Calculated properties

2% biaxially compression-strained free-standing 2H-MoS2 monolayer carrying a single Ni adatom by dielectric-dependent range-separated hybrid r²SCAN (remark: a charge is only barely stable) => stable charge state at midgap Fermi level 0.00 e, q_max (stable charge states) 1 e, lowest thermodynamically stable charge state -1 e
wurtzite aluminium nitride [P63mc], defect pair of a C-for-N substitution and a C-for-N substitution, charge +1, spin 1/2, about Cs symmetry, nucleus: Al with 3 N at 1.89 Å and 2 C at 1.94 to 2.30 Å, 1.94 Å from the atom with the most spin by PBEsol on HSE06 geometries (remark: this charge is never the stable one; the isotropic part lacks core polarization) => ²⁷Al isotropic hyperfine coupling constant -7.94 MHz, ²⁷Al anisotropic hyperfine constant b (A∥ = a + 2b) -0.60 MHz
a single Mo adatom on Al(111) with Si in a quarter of its top layer by r²SCAN+rVV10 (remark: the adatom is metastable, as it's lower once it enters or rearranges the surface; the added element's arrangement is assumed) => nearest-neighbour distance to Si at the preferred adsorption site 2.31 Å, height above the topmost atom of the clean surface at the most stable adsorption site 1.17 Å, adatom local spin magnetic moment, magnitude, by Hirshfeld analysis at the energetically most favourable site 0.97 μ_B
2H-WSe2 (P63/mmc) with Sb on 6.25% of the Se sites (2.0×10²¹ cm⁻³), bulk layered crystal, periodic array of neutral dopants, at the undoped r2SCAN+rVV10 lattice, no spin-orbit coupling by TASK on r²SCAN+rVV10 geometries (remark: not checked against measurements) => magnetic moment per impurity atom 0.77 μ_B, spin magnetic moment at the Sb site 0.11 μ_B, spin magnetic moment on the atoms coordinating Sb 0.28 μ_B
the reaction CH3CH2OH* → CH3CH2O* + H* on Ir(111) precovered with 7.8 CO per nm², 1.03 nm² cell by r²SCAN+rVV10//rev-vdW-DF2 (remark: the same calculation in rev-vdW-DF2 missed its lab check on clean surfaces' barriers; the layer rearranges into a higher form than its reference, and a lower one may exist; any barrier to entering the layer is left out) => energy of the activated complex relative to the reactant in the gas phase 0.00 eV
a-In–Ga–Zn–O with cation ratio In:Ga:Zn = 4:2:3, Zn atom (neighbours O at 1.92, 2.00 and 2.06 Å; H at 1.64 Å; nearest metal Zn at 2.98 Å; 1.64 Å from the defect) at an O vacancy holding one H (charge -1; as H on metal; the missing O was bonded to 2 In and 2 Zn; nearest metals In at 1.7 Å, In at 2.1 Å, Zn at 2.3 Å, Zn at 2.3 Å and In at 3.2 Å) by HSE06 on r²SCAN geometries (remark: such values missed their lab check; a learned potential made the glass; metals trap two of the electrons, and in HSE06 such forms are almost never as stable as charge +1) => zinc-67 quadrupolar coupling C_Q 14.7 MHz, quadrupolar asymmetry 0.05
Si [Fd-3m], interstitial Be at the perfect 60° dislocation, Burgers vector 1/2⟨110⟩, line along ⟨110⟩, glide plane (111), core structure: glide set, with a 5/7 ring and its core atoms paired along the line, one defect per 15.4 Å of line by HSE06 on r²SCAN geometries (remark: the same calculation in r2SCAN missed its lab check) => binding energy to the dislocation (positive = attractive) for a mid-gap Fermi level, charge state 0 at the core and +1 in the bulk 1.39 eV, defect–dislocation binding energy for q = 0, positive for attraction 1.70 eV
GaF3(01-12) (5-fold-coordinated site), reaction Ga(OiPr)* + 2 F* → Ga vacancy + GaF2(OiPr)(g) at a top Ga atom (originally bonded to 5 F), 2.01 nm² supercell by rev-vdW-DF2//r²SCAN+rVV10 (remark: not checked against measurements) => desorption energy (E_des) of the etch product 4.13 eV
post-reaction complex for the gas-phase ligand metathesis HfHF3 + SiH4 → HfH2F2 + SiH3F, S = 0 by ωB97X-D3(BJ) => d(Si–F) for the bond formed by the reaction 1.66 Å, Mayer bond order (MBO) of the Si–F bond created during the reaction 0.85
non-crystalline SiO2 with F, in reconstructed form, one impact of a neutral 5 eV F atom, incidence along the surface normal, lateral distance 0.56 Å to the F atom 1.4 Å below the top and 0.92 Å to the Si atom 2.3 Å below the top, slab temperature 0 K by r²SCAN molecular dynamics (remark: not checked against measurements; one trajectory, not a mean; a learned potential made the glass) => relaxed depth of the F that stays below the host's highest atom, negative above it 0.6 Å, number of bonds of the slab remaining broken among retained atoms, after relaxation 0.00, number of bonds formed anew between the slab's remaining atoms, relaxed structure 0.00
interstitial oxygen in low-density amorphous InGaZnO4 (5.53 g/cm³), site whose q = 0 relaxed structure is a peroxide, cation distances 1.96 Å (Zn) and 2.13 Å (In) for one O, 2.18, 2.24 and 2.33 Å (all In) for the other by HSE06 (relaxed in HSE06) (remark: a learned potential made the glass; not checked against measurements, and a related check on crystals missed; one site in one model; includes a lasting rearrangement of the glass) => correlation energy U -0.88 eV
thermal ALD of MoSi2 on Si-terminated hexagonal MoSi2(10-11) from Mo((CH3)3CN)2(N(CH3)2)2, then SiH4, then H2, doses: 10 Pa for 2 s then 100 Pa for 10 s then 100 Pa for 10 s, with 5 s purges by a mean-field microkinetic model on rev-vdW-DF2 (worse than guessing on published processes) (remark: this model missed its lab check; growth from the precursor alone may be false; the model has no sink for the precursor's carbon, so any that stays limits growth; saturation is unsure, as dense layers rebuild the surface; no growth of MoSi2, with solid Si3N4 favoured; that may be false, as this functional puts deposition too far uphill) => net Mo gain per ALD cycle at a substrate temperature of 200 °C 0.055 atoms/nm², net Si gain per ALD cycle at a substrate temperature of 200 °C 0.11 atoms/nm²
aqueous cleavage of the Si-H bond of SiH(CH3)2-H (a cluster model of hydrogen-rich SiC or SiCO) by HF, 3 additional explicit water molecules, 1 M etchant, direct pathway without adduct formation by LC-ωPBE-D3(BJ)/SMD//B3LYP-D4 (remark: this method missed its lab check) => ΔG of the reactant complex vs. separated reactants (25 °C) 30.9 kJ/mol, relative Gibbs free energy of the TS for Si–F formation, Si–H cleavage and 4 H transfers at 25 °C (separated reactants = 0) 108.2 kJ/mol, Gibbs free energy of the product complex relative to the separated reactants at 25 °C -59.3 kJ/mol
Ta_Si at the CoSi2(111) (Si-terminated)/TaN(0001) (WC-type, N-terminated) coincidence interface, one solute per 0.86 nm² of interface, lattice-matched at 7:12 surface cells with a 10.9° twist, mismatch strain of -2.2% and -2.2% taken up by TaN by RPBE (remark: not checked against measurements; an idealized interface, with no sites tried inside the TaN; a lower structure may exist; the clean interface may be only metastable) => min E_seg vs. substitutional solute in bulk CoSi2 (E_seg < 0: segregation favored) -1.51 eV
cubic cadmium(II) telluride, Ni-for-Cd substitution by r²SCAN+rVV10 => minimum Ni–Te interatomic distance in charge state 0 2.58 Å, off-centre displacement of the Ni atom at charge 0 0.08 Å, minimum Ni–Te interatomic distance in charge state -1 2.55 Å, off-centre displacement of the Ni atom at charge -1 0.01 Å
gaseous YbC13F18H13O5, the monomer of Yb2(dme)2(C3HF6O)6 (C3HF6O has SMILES [O-]C(C(F)(F)F)C(F)(F)F), from the P21/c structure with 2 formula units per primitive unit cell, ordered representation of a disordered crystal by rev-vdW-DF2 => electric dipole moment 8.37 D
C-type yttrium sesquioxide, defect pair of H at an interstitial site and an Al-for-Y substitution, charge 0, spin 1/2, on the Y site with 6 O at a mean 2.28 Å, about C1 symmetry, nucleus: H with 1 O at 1.90 Å and 4 Y at 2.27 to 2.70 Å, part of the defect and with the most spin by PBEsol on HSE06 geometries (remark: this charge is never the stable one) => isotropic ¹H HFCC a_iso 817 MHz, ¹H anisotropic hyperfine constant b (A∥ = a + 2b) -1.59 MHz, ∫(ρ↑ − ρ↓) dV over the atom's Voronoi cell 0.487 electrons
amorphous In-Zn oxide (In:Zn = 1:3), O atom (bonded to 1 In and 3 Zn; 3.56 Å from the defect) at interstitial H (charge -1; as a hydroxyl; nearest metals Zn at 2.5 Å, Zn at 2.6 Å, Zn at 2.7 Å, Zn at 2.7 Å and In at 2.9 Å) by r²SCAN (remark: not checked against measurements; a learned potential made the glass; it may ionize in a larger cell; metals trap two of the electrons, and in HSE06 such forms are almost never as stable as charge +1; includes a lasting rearrangement of the glass; without the cell's charged background, about 0.2 eV higher per unit of positive charge; with the core hole its sign may differ) => initial-state ΔBE(O 1s) vs. the O mean in the defect-free film -0.18 eV, change in the atom's initial-state O 1s binding energy on introducing the defect -0.15 eV
Ru [Fm-3m], under a constant hydrostatic pressure of 4 GPa, in shear on (111) along [11-2], other stresses relaxed, stress and strain counted from the hydrostatic state by r²SCAN => ΔV/V_0 at shear strain γ = 1.4% 0.0 %, ΔV/V_0 at shear strain γ = 3.5% 0.0 %, ΔV/V_0 at shear strain γ = 7% 0.2 %
β-phase Si3N4(0001), clean and reconstructed, one impact of a neutral 5 eV H atom, incident along the normal, aimed at a point 0.1 Å from the highest Si atom, on a line that passes 0.10 Å from Si 0.6 Å below the top and 1.66 Å from N at the top, slab at 0 K, at the moment of the greatest force on the projectile by r²SCAN molecular dynamics (remark: one trajectory, not a mean) => force F exerted on the projectile 25.5 eV/Å, projectile distance to the closest silicon atom 1.02 Å, depth of the projectile relative to the highest host atom (positive below, negative above) -0.40 Å, projectile's kinetic energy 0.08 eV
amorphous In-Ga oxide (In:Ga = 2:1), O atom (bonded to 3 In and 1 Ga; 3.64 Å from the defect) at an O vacancy (charge +2; the missing O was bonded to 4 In; nearest metals In at 2.2 Å, In at 2.3 Å, In at 2.3 Å, In at 2.5 Å and In at 3.6 Å) by r²SCAN (remark: such values missed their lab check; a learned potential made the glass) => ¹⁷O quadrupolar coupling constant C_Q 1.73 MHz, quadrupolar asymmetry 0.88
amorphous In-Ga-Zn oxide (In:Ga:Zn = 10:1:1), In atom (with a share of the trapped electrons; neighbours O at 2.13, 2.14, 2.15 and 2.33 Å; nearest metal In at 2.74 Å; 4.39 Å from the defect) at interstitial H (charge -1; as a hydroxyl; nearest metals Ga at 2.4 Å, In at 2.6 Å, In at 2.7 Å, In at 2.7 Å and In at 3.2 Å) by LAK on r²SCAN geometries (remark: such values missed their lab check, which had only other elements; a learned potential made the glass; metals trap two of the electrons, and in HSE06 such forms are almost never as stable as charge +1; includes a lasting rearrangement of the glass) => ¹¹⁵In C_Q -185 MHz, quadrupolar asymmetry 0.41
reaction of gaseous HfCl4 with 3 SiH4(g) to give solid HfSi, 2 SiCl2(g) and 6 H2(g) by optB88-vdW//rev-vdW-DF2 (remark: this method missed its lab check, putting depositions too far uphill) => electronic energy change of the reaction, ΔE 3.69 eV, Δ_rG at 200 °C, p_i = 1 bar for every gas 1.18 eV, Δ_rG at 300 °C, p_i = 1 bar for every gas 0.71 eV, Δ_rG at 400 °C, p_i = 1 bar for every gas 0.23 eV
monoclinic ZrO2 [P21/c], Nb on Zr's site next to interstitial O, charge -1, atom: O with 1 Nb at 2.01 Å, 2 Zr at 2.18 to 2.25 Å and 5 O at 2.30 to 2.59 Å, part of the defect by r²SCAN => ground-state partial charge on oxygen from Bader analysis -1.21 e
zincblende zinc monosulfide, In-for-Zn substitution by r²SCAN with HSE06 band edges (remark: a further charge may be stable; this method missed its lab check) => highest thermodynamically stable charge state 1 e, lowest stable defect charge state 0.00 e
tetragonal (P42/nmc) HfO2 with Y on 12.5% of the cation sites and W on 6.25% of the cation sites, stress-free, one quasi-random Hf26Y4W2O64 cell by r²SCAN+rVV10 (remark: the tetragonal cell is distorted, and is tetragonal only on average) => ρ 9.837 g/cm^3, effective infrared-active mode frequency 258 cm-1
O3 adsorbed on bare TaC(100), coverage 0.78 per nm², intact by r²SCAN+rVV10 (remark: this method missed its lab check; at best metastable, as a reacted form is lower in r2SCAN+rVV10) => adsorbate binding energy E_b (more negative = stronger binding) -4.82 eV
monoclinic HfO2(001) after amination, with bridge-bonded NH2 at 3.8 nm⁻² and bridge-bonded OH at 3.8 nm⁻², surface Hf atom (bonded to 6 O, and to O of the adsorbate; 1.6 Å below the adsorbate-free surface's top heavy atom) beside reacted H2O (split into OH (on Hf) and H (on N)), adsorbate coverage of 0.95 per nm² by PBEsol ΔSCF on r²SCAN+rVV10 geometries (remark: its lab check passed, but had no case like this; the surface is metastable, as it has a lower form; other products may be lower; less sure for a transition metal in a compound) => Hf 4f7/2 chemical shift referenced to the substrate's own Hf 4f7/2 line 0.13 eV
ordered Hf0.5Zr0.5O2 [Pc], Pt-for-Hf substitution, polar orthorhombic polymorph, (001) planes occupied alternately by hafnium and zirconium, defect with net charge +1, electron spin 1/2 and symmetry close to C1 by HSE06 => total spin population on the Hf atoms 0.00 electrons, total spin population on the O atoms 0.73 electrons, total spin population on the Pt atoms 0.28 electrons, total spin population on the Zr atoms -0.01 electrons
gaseous As(NH2)2, name: diamidoarsenic by binary-encounter-Bethe (BEB) theory on G0W0 levels//ωB97X-D3(BJ) (remark: not checked against measurements) => electron energy at the peak of the ionisation cross section 68 eV
bare TiSi2 (001) substrate (C54 phase), O atom (bonded to C, and to Si and Ti of the surface) of intact adsorbed HCHO, adsorbate coverage of 0.64 per nm² by r²SCAN on r²SCAN+rVV10 geometries (remark: the thin slab distorts; the surface is metastable, as it has a lower form) => initial-state Bader charge of O (no core hole) -1.35 e, Bader charge on O in the core-hole state, including the charge of the hole -0.83 e, increase in the adsorbate's Bader electron population with the core hole (an overestimate of the charge transfer) 0.45
tantalum aluminum carbide (Ta2AlC) [P63/mmc], diffusion of interstitial N, (001) in-plane, fastest direction overall, N2 gas at 1 bar, extrapolated from infinite dilution assuming no compound forms by RPBE + harmonic transition-state theory on rescaled r²SCAN geometries and vibrations (remark: not checked against measurements; one saddle of the network is mostly a move of host atoms, with an assumed prefactor; beyond the dilute limit, so only a formal value) => common logarithm of the permeability coefficient in atoms per metre per second at 100 °C -3.5, common logarithm of the permeability coefficient in atoms per metre per second at 400 °C 6.0, common logarithm of the permeability coefficient in atoms per metre per second at 800 °C 10.4